Simulation summary

Task: estimate the r²SCAN result for AgCu$_{2}$TeS (space group P2$_{1}$/m).
Answer: shortest Cu–S bond length 2.30 Å, shortest Ag–S bond length 2.56 Å and shortest Cu–Te bond length 2.61 Å

Task: estimate the r²SCAN result for TaPt$_{9}$Sn$_{2}$ (space group P4/mmm).
Answer: d$_{NN}$(Pt–Pt) 2.76 Å, shortest Ta–Pt bond length 2.76 Å and shortest Pt–Sn bond length 2.82 Å

Task: estimate the r²SCAN result for RhPSe (space group Pmn21).
Answer: shortest P–Se bond length 2.33 Å and shortest Rh–P bond length 2.34 Å

Q: What does r²SCAN give for YCuIn$_{4}$ (space group Cmcm)?
A: The shortest Cu–In bond length is 2.62 Å, the d$_{NN}$(In–In) is 2.99 Å and the shortest Y–In bond length is 3.16 Å.

Task: estimate the r²SCAN result for Pu(OH)2Cl (space group P21/m).
Answer: shortest O–H bond length 0.97 Å, shortest Pu–O bond length 2.40 Å and shortest H–Cl bond length 2.54 Å

Task: estimate the r2SCAN+rVV10 result for (NH$_{4}$)$_{2}$S$_{2}$O$_{8}$ (space group P2$_{1}$/c).
Answer: shortest N–H bond length 1.02 Å, shortest S–O bond length 1.44 Å and d$_{NN}$(O–O) 1.49 Å

Q: What does r²SCAN give for HfTa$_{5}$Nb$_{6}$ (space group Immm)?
A: The shortest Ta–Nb bond length is 2.83 Å and the shortest Hf–Nb bond length is 2.93 Å.

Task: estimate the r²SCAN result for V$_{5}$Ru$_{6}$Zn (space group Cmmm).
Answer: shortest V–Ru bond length 2.55 Å and shortest Ru–Zn bond length 2.59 Å

Task: estimate the r²SCAN result for LaCo2Al3 (space group Cmcm).
Answer: shortest Co–Al bond length 2.42 Å and shortest La–Al bond length 3.25 Å

Task: estimate the r2SCAN+rVV10 result for Na$_{3}$NpPu$_{2}$Te$_{6}$ (space group C2/m).
Answer: shortest Pu–Te bond length 3.15 Å, shortest Np–Te bond length 3.16 Å and shortest Na–Te bond length 3.23 Å

Q: What does r2SCAN+rVV10 give for K3IrCl6 (space group P21/c)?
A: The shortest Ir–Cl bond length is 2.35 Å and the shortest K–Cl bond length is 2.98 Å.

Q: What does r2SCAN+rVV10 give for Ag$_{3}$TcBr$_{2}$Cl$_{6}$ (space group C2/m)?
A: The shortest Tc–Cl bond length is 2.35 Å and the shortest Ag–Br bond length is 2.62 Å.

Q: What does r²SCAN give for RhBe (space group Pm-3m)?
A: The shortest Rh–Be bond length is 2.39 Å.

Q: What does r²SCAN give for RbV2SbO8 (space group Pnma)?
A: The shortest V–O bond length is 1.59 Å, the shortest Sb–O bond length is 1.97 Å and the shortest Rb–O bond length is 2.82 Å.

Task: estimate the r2SCAN+rVV10 result for TlHgInCl$_{2}$ (space group P2$_{1}$/m).
Answer: shortest In–Cl bond length 2.87 Å, shortest Tl–Cl bond length 3.00 Å and shortest Hg–In bond length 3.21 Å

Task: estimate the r²SCAN result for Fe5Pt6Cu (space group Cmmm).
Answer: shortest Fe–Pt bond length 2.64 Å and shortest Pt–Cu bond length 2.64 Å

Q: What does r²SCAN give for Pd$_{8}$Ag$_{2}$Bi (space group C2/m)?
A: The d$_{NN}$(Pd–Pd) is 2.75 Å, the shortest Pd–Ag bond length is 2.79 Å and the shortest Pd–Bi bond length is 2.81 Å.

Q: What does r²SCAN give for Nb$_{2}$CrPt$_{9}$ (space group P4/mmm)?
A: The shortest Nb–Pt bond length is 2.71 Å, the d$_{NN}$(Pt–Pt) is 2.78 Å and the shortest Cr–Pt bond length is 2.80 Å.

Q: What does r2SCAN+rVV10 give for ordered Ba$_{3}$GaI$_{1.5}$Br$_{0.5}$ (space group C2/m)?
A: The shortest Ba–Ga bond length is 3.30 Å, the shortest Ba–Br bond length is 3.41 Å and the shortest Ba–I bond length is 3.59 Å.

Task: estimate the r2SCAN+rVV10 result for GdI2 (space group P63/mmc).
Answer: shortest Gd–I bond length 3.13 Å

Task: estimate the r2SCAN+rVV10 result for TcOCl$_{2}$ (space group Immm).
Answer: shortest Tc–O bond length 1.84 Å and shortest Tc–Cl bond length 2.41 Å

Q: What does r2SCAN+rVV10 give for BaGdAgSe$_{2}$S (space group Cmcm)?
A: The shortest Ag–S bond length is 2.55 Å, the shortest Ag–Se bond length is 2.61 Å, the shortest Gd–S bond length is 2.82 Å and the shortest Ba–S bond length is 3.15 Å.

Q: What does r²SCAN give for DyPt4In4 (space group P63/mmc)?
A: The shortest Pt–In bond length is 2.74 Å and the shortest Dy–Pt bond length is 2.98 Å.

Q: What does r²SCAN give for Mg14CrAl (space group P-6m2)?
A: The d$_{NN}$(Mg–Mg) is 3.07 Å, the shortest Mg–Al bond length is 3.09 Å and the shortest Mg–Cr bond length is 3.09 Å.